With a mean-field microkinetic model on rev-vdW-DF2 (worse than guessing on published processes), we obtain for thermal ALD of Ni2Si on Ni-terminated δ-Ni2Si(100) (axes b < a < c) from Ni(tmeda)Cl2, then SiH4, then H2 (doses: 10 Pa for 2 s then 100 Pa for 10 s then 100 Pa for 10 s, with 5 s purges, tmeda: tetramethylethylenediamine) (remark: this model missed its lab check; growth from the precursor alone may be false; the model has no sink for the precursor's carbon, so any that stays limits growth; some by-products' volatility is assumed; saturation is unsure, as dense layers rebuild the surface; by-products leave only because the model's crowding weakens their binding; self-limited growth, off the film's composition; the amount may depend on the film's assumed reach) a net growth per cycle of nickel at a deposition temperature of 100 °C of 20 atoms/nm², a net growth per cycle of silicon at a deposition temperature of 100 °C of 40 atoms/nm², a net growth per cycle of nickel at a deposition temperature of 200 °C of 28 atoms/nm² and a net growth per cycle of silicon at a deposition temperature of 200 °C of 56 atoms/nm².
Calculations on thermal ALD of NiSi on Ni/Si-terminated NiSi(111) from Ni(dmap)2, then Si3H8 (doses: 10 Pa for 2 s then 100 Pa for 10 s, with 5 s purges, dmap: 1-dimethylamino-2-propoxide) with a mean-field microkinetic model on rev-vdW-DF2 (worse than guessing on published processes) (remark: this model missed its lab check; the precursor already loosens a ligand as it lands; the model has no sink for the precursor's carbon, so any that stays limits growth; saturation is unsure, as dense layers rebuild the surface; no growth of NiSi, with solid SiO2 favoured; that may be false, as this functional puts deposition too far uphill; not yet steady) yield a net growth per cycle of nickel at a deposition temperature of 100 °C of 0.013 atoms/nm², a net growth per cycle of silicon at a deposition temperature of 100 °C of 0.00 atoms/nm², a net growth per cycle of nickel at a deposition temperature of 400 °C of 0.016 atoms/nm² and a net growth per cycle of silicon at a deposition temperature of 400 °C of 0.032 atoms/nm².
With a mean-field microkinetic model on r2SCAN+rVV10//rev-vdW-DF2 (worse than guessing on published processes), we obtain for thermal ALD of NiSi2 on Si-terminated NiSi2(111) using Ni(CO)4 and then Si3H8 (doses: 10 Pa for 2 s then 100 Pa for 10 s, with 5 s purges) (remark: this model missed its lab check; growth from the precursor alone may be false; the model has no sink for the precursor's carbon, so any that stays limits growth; self-limited growth) a net growth per cycle of nickel at a deposition temperature of 300 °C of 3.5 atoms/nm² and a net growth per cycle of silicon at a deposition temperature of 300 °C of 7.1 atoms/nm².